Simulation summary

otherwise H-covered Si(001)-2×1, band of the rock of BH2 bonded to Ge and Si (mixed with the twist of BH2 bonded to Ge and Si; one mode per cell) at the reacting site after the step B2H6(g) → BH3* + BH3(g) (at the two atoms of one dimer (bare Si and bare Ge)), 2.4 nm² cell; DFT (PBEsol) (remark: the product may have lower forms); harmonic wavenumber 571 cm⁻¹
low quartz (silicon dioxide), complex of oxygen-site nitrogen and silicon-site carbon, charge 0, C1 symmetry, local vibrational mode: the 3rd highest of 4, in a phonon gap; HSE06 at r2SCAN's lattice (remark: its lab check passed, but had no case like this; may lie within the host's longitudinal optical band); harmonic wavenumber 920 cm⁻¹